## clean Rh(111), C atom (in a molecule with no bond to the surface; bonded to 2 H, C and Ga; one of 3 alike) of intact adsorbed GaEt3, areal coverage of 1.01 per square nanometer
r2SCAN ΔSCF on r2SCAN+rVV10 geometries results
remark: not checked against measurements; at best metastable, as a reacted form is lower
initial-state part of the C 1s shift (relative to C bonded to 2 H, C and Ga in gaseous GaEt3, after adding the adsorbate-free surface's work function): 1.79 eV

## Cd-substituted cubic BN (F-43m) ([Cd] = 1.3×10²¹ cm⁻³, 1.56% of B sites), periodic charge-neutral doping, pristine r2SCAN lattice constants, SOC not included
LAK on r2SCAN geometries results
remark: not checked against measurements; the valence band edge is ill-defined
computed mean energy of the second-lowest minority-spin in-gap impurity band relative to the VBM: 0.83 eV
computed E_min − E_VBM of the second-lowest minority-spin in-gap impurity band: 0.74 eV
computed E_max of the second-lowest minority-spin gap-state band above the VB edge: 0.93 eV
filling fraction of the second-lowest in-gap impurity band in the minority-spin channel: 51 %
Cd share of the second-lowest minority-spin impurity band in the gap: 21 %
fraction of the second-lowest minority-spin in-gap impurity band localized on the neighbors of Cd: 43 %